α-quartz SiO2, point defect Cd_{Si}, charge state -2
functional: DFT-r2SCAN
remark: such values missed their lab check
mean initial-state O 1s binding energy shift of 4 atoms at 2.1 Å from the defect centre, relative to the pristine crystal: -3.70 eV
initial-state O 1s core-level shift ΔE_B with respect to the perfect crystal for the atom at 3.4 Å from the defect centre: -1.68 eV
ΔE_B(O 1s) relative to the perfect crystal (initial state, mean of 2 atoms 3.5 Å from the defect centre, 3rd highest value among 3 kinds of site there): -1.71 eV
initial-state O 1s core-level binding energy shift relative to the pristine crystal for an atom 3.5 Å from the defect center (2nd highest value among 3 inequivalent site types at that distance): -1.65 eV
initial-state ΔE_B(O 1s), defective minus perfect crystal, for a single atom 3.5 Å from the defect centre (highest signed value of 3 site types there): -1.44 eV
initial-state O 1s core-level shift ΔE_B with respect to the perfect crystal for the atom at 3.6 Å from the defect centre: -1.40 eV

InGaZnO4 (P2/m), Ag on Ga's site, Ga and Zn ordered in rows, charge 0
functional: DFT-r2SCAN
remark: such values missed their lab check
initial-state O 1s core-level binding-energy shift relative to the perfect crystal (single atom 2.0 Å from the defect center, lower value of the 2 inequivalent sites at that distance): 0.72 eV
initial-state O 1s core-level shift (CLS, binding-energy scale) from pristine bulk for one atom in the shell 2.0 Å from the defect center, higher in value of the shell's 2 site classes: 1.10 eV
O 1s BE(defective) − BE(pristine), initial state only, 2-atom mean for the lower-valued of 2 kinds of site at 2.2 Å from the defect centre: -0.10 eV
initial-state O 1s core-level shift (CLS, binding-energy scale) from pristine bulk for one atom in the shell 2.2 Å from the defect center, higher in value of the shell's 2 site classes: 0.02 eV
mean initial-state O 1s binding energy shift of 3 atoms at 4.0 Å from the defect centre, relative to the pristine crystal: -0.15 eV
initial-state O 1s core-level shift ΔE_B with respect to the perfect crystal for the atom at 4.1 Å from the defect centre: -0.12 eV

α-Al2O3, nearest-neighbor O_{i}–H_{i} pair, charge state -1
functional: DFT-r2SCAN
remark: such values missed their lab check
initial-state O 1s core-level shift ΔE_B with respect to the perfect crystal for the atom at 0.8 Å from the defect centre: -0.39 eV
initial-state O 1s core-level shift ΔE_B with respect to the perfect crystal for the atom at 1.4 Å from the defect centre: -1.98 eV
initial-state O 1s core-level shift ΔE_B with respect to the perfect crystal for the atom at 2.4 Å from the defect centre: -0.30 eV
initial-state O 1s core-level shift ΔE_B with respect to the perfect crystal for the atom at 2.5 Å from the defect centre: -0.50 eV
initial-state O 1s core-level shift ΔE_B with respect to the perfect crystal for the atom at 2.9 Å from the defect centre: -1.17 eV
initial-state O 1s core-level shift ΔE_B with respect to the perfect crystal for the atom at 3.0 Å from the defect centre: -0.31 eV

monoclinic Ga2O3, nearest-neighbor O_{i}–S_{O} pair, charge state 0, at the O site coordinated by 3 Ga at 1.84–1.94 Å
functional: DFT-r2SCAN
remark: such values missed their lab check
initial-state O 1s core-level shift ΔE_B with respect to the perfect crystal for the atom at 0.8 Å from the defect centre: 0.28 eV
mean initial-state O 1s binding energy shift of 2 atoms at 2.6 Å from the defect centre, relative to the pristine crystal: -0.25 eV
mean initial-state O 1s binding energy shift of 2 atoms at 2.7 Å from the defect centre, relative to the pristine crystal: -0.52 eV
initial-state O 1s core-level shift ΔE_B with respect to the perfect crystal for the atom at 3.0 Å from the defect centre: 0.09 eV
initial-state O 1s core-level shift ΔE_B with respect to the perfect crystal for the atom at 3.2 Å from the defect centre: -0.44 eV
mean initial-state O 1s binding energy shift of 2 atoms at 3.6 Å from the defect centre, relative to the pristine crystal: 0.17 eV

rutile SnO2 (P42/mnm), Sb on Sn's site next to a vacancy of Sn, charge -3
functional: DFT-r2SCAN
remark: such values missed their lab check
mean initial-state O 1s binding energy shift of 2 atoms at 1.4 Å from the defect centre, relative to the pristine crystal: -1.99 eV
O 1s BE(defective) − BE(pristine), initial state only, 2-atom mean for the lower-valued of 2 kinds of site at 2.6 Å from the defect centre: -2.31 eV
initial-state ΔE_B(O 1s) w.r.t. perfect crystal (avg. of 2 atoms at r = 2.6 Å from defect center, higher-valued of 2 site types at this r): -0.67 eV
mean initial-state O 1s binding energy shift of 2 atoms at 3.4 Å from the defect centre, relative to the pristine crystal: -0.53 eV
mean initial-state O 1s binding energy shift of 2 atoms at 3.6 Å from the defect centre, relative to the pristine crystal: -2.68 eV

HfZrO4 (Pc), C on O's site next to interstitial H, polar orthorhombic phase, Hf and Zr in alternate (001) planes, charge -1, on the O site with 2 Hf at 2.12 to 2.24 Å and 2 Zr at 2.15 to 2.26 Å
functional: DFT-r2SCAN
remark: such values missed their lab check
initial-state O 1s core-level shift ΔE_B with respect to the perfect crystal for the atom at 3.2 Å from the defect centre: -0.15 eV
initial-state O 1s core-level shift ΔE_B with respect to the perfect crystal for the atom at 3.6 Å from the defect centre: -0.13 eV
initial-state O 1s core-level shift ΔE_B with respect to the perfect crystal for the atom at 4.8 Å from the defect centre: -0.26 eV

monoclinic HfO2 (P2_1/c), point defect Hf_{i}, charge state +4
functional: DFT-r2SCAN
remark: such values missed their lab check
initial-state ΔBE(O 1s) w.r.t. perfect crystal (one atom at r = 2.0 Å from defect center, 3rd highest value of 3 site types at this r): 1.26 eV
initial-state O 1s core-level binding energy shift relative to the pristine crystal for an atom 2.0 Å from the defect center (2nd highest value among 3 inequivalent site types at that distance): 1.58 eV
initial-state ΔE_B(O 1s), defective minus perfect crystal, for a single atom 2.0 Å from the defect centre (highest signed value of 3 site types there): 1.89 eV
initial-state O 1s core-level binding-energy shift relative to the perfect crystal (single atom 2.1 Å from the defect center, lower value of the 2 inequivalent sites at that distance): 1.18 eV
initial-state O 1s core-level shift (CLS, binding-energy scale) from pristine bulk for one atom in the shell 2.1 Å from the defect center, higher in value of the shell's 2 site classes: 1.35 eV
initial-state O 1s core-level shift ΔE_B with respect to the perfect crystal for the atom at 2.3 Å from the defect centre: 1.11 eV

monoclinic ZrO2 (P2_1/c), nearest-neighbor H_{i}–Mg_{Zr} pair, charge state -1
functional: DFT-r2SCAN
remark: such values missed their lab check
initial-state O 1s core-level shift ΔE_B with respect to the perfect crystal for the atom at 1.4 Å from the defect centre: 0.57 eV
initial-state O 1s core-level shift ΔE_B with respect to the perfect crystal for the atom at 1.6 Å from the defect centre: -0.50 eV
initial-state O 1s core-level shift ΔE_B with respect to the perfect crystal for the atom at 2.3 Å from the defect centre: -0.58 eV
initial-state O 1s core-level shift ΔE_B with respect to the perfect crystal for the atom at 2.5 Å from the defect centre: -0.59 eV
initial-state O 1s core-level shift ΔE_B with respect to the perfect crystal for the atom at 2.7 Å from the defect centre: -0.57 eV
initial-state O 1s core-level shift ΔE_B with respect to the perfect crystal for the atom at 2.9 Å from the defect centre: -0.64 eV